First-principles data

Calculations on IrKO2 [P-3m1, No. 164] with SevenNet-0 (machine-learned potential) yield a c44 of 8.77 GPa, a ν_H of 0.369, a polycrystalline longitudinal sound velocity of 3.962 km/s, a v_t (polycrystal) of 1.805 km/s and a Debye temperature Θ_D from the average sound velocity of 249.8 K.
Calculations on Ba4Cu2S5O [C2/m] with SOGGA yield an electron effective mass m* of 0.34 m_0.
With GGA-PBEsol, we obtain for Ca3SeTe2 [P-3m1, No. 164] a Debye temperature Θ_D from the average sound velocity of 273.1 K.
With LDA, we obtain for B4NP2As [Pmm2, No. 25] an atomic volume of 14.0 A^3/atom.
With OFR2, we obtain for Y2Pd3ZnSi4 [P-4m2] (+1% biaxial strain in the (001) plane) a calculated energy band gap of 0.00 eV.
Calculations on Sn3P4 [P-43m, No. 215] ((111)-plane biaxial strain: +1.6%, cell clamped out of plane) with mBJ (remark: doubtful) yield an electron effective mass m* of 0.27 m_0.
With WC, we obtain for Hg3Ru2Y [P6/mmm, No. 191] a N(E) within ~0.2 eV of E_F of 1.089 states/eV per atom, a spin polarisation of the electronic states near the Fermi level of -1.59 % and a highest spin moment of any atom of 0.549 Bohr magnetons.
Calculations on PbCo2Fe [Fm-3m, No. 225] with BEEF-vdW yield a Debye temperature Θ_D from the average sound velocity of 270.0 K.
Calculations on Pd2Rb3CsH8 [P-4, No. 81] (at 1 GPa) with r²SCAN (remark: doubtful) yield a m_h* (harmonic average over directions) of 8.954 m_0.
With r²SCAN, we obtain for Ga2Al4Sb5As [Cm] a m_h* (harmonic average over directions) of 0.166 m_0.
With GGA-PBEsol, we obtain for Cd3Mg2Se3Te2 [R3m, No. 160] an electron effective mass m* of 0.08 m_0.
With GAM, we obtain for SnZnGe2O6 [R3] (R3 order with 29% unlike pairs) (remark: doubtful: it includes the strain energy of another functional's geometry) an E_form of -1.15 eV atom⁻¹.
Calculations on CmSe2 [Fm-3m, No. 225] with HSE yield a calculated energy band gap of 0.00 eV.
With r²SCAN, we obtain for GaIn2AlP3Sb [Pm, No. 6] (+1.6% isotropic strain within the (001) plane) a calculated energy band gap of 0.78 eV.
Calculations on Al3Cu3Zr2Sc [Amm2, No. 38] with GGA-PBEsol yield an atomic volume of 16.2 A^3/atom.
With MACE-MPA-0 (machine-learned potential), we obtain for SnC2N2S2 [P-1, No. 2] (remark: doubtful: it includes the strain energy of another functional's geometry) an E_form of 0.08 eV atom⁻¹.
With PBEsol+DMFT, we obtain for Hf3RhCo4Ir4 [P2/m] a calculated energy band gap of 0.00 eV.
With GGA-PBEsol, we obtain for GeSi4C2 [R3m, No. 160] (+1.5% isotropic strain within the (0001) plane) an atomic volume of 14.4 A^3/atom.
Calculations on AuLuSSe [C2/m, No. 12] with HSE yield a calculated energy band gap of 1.89 eV.
With rMGGAC, we obtain for SrO6Br2 [C2/c, No. 15] a m_h* (harmonic average over directions) of 2.388 m_0.
Calculations on BiIn2Au8 [P-1, No. 2] with LAK yield a N(E) within ~0.4 eV of E_F of 0.298 states/eV per atom.
Calculations on FeLa2Te [R-3m, No. 166] (lattice fixed to that of La2GaTe) with r²SCAN yield a bulk modulus of 37 GPa.
Calculations on AlTiO3 [Pnma, No. 62] (ε_[010] = +3%, uniaxial) with SevenNet-0 (machine-learned potential) yield an atomic volume of 9.4 A^3/atom.
With PET-OMat-S (machine-learned potential), we obtain for In3Sc2Ce [P4/mmm, No. 123] an E_form of -0.42 eV atom⁻¹.